Computed values

half-Heusler LiMgSb was studied in r²SCAN+rVV10, where its density equals 3.52 g/cm³, its energy above competing phases equals -87 meV/atom and its cohesive energy equals 2.76 eV/atom.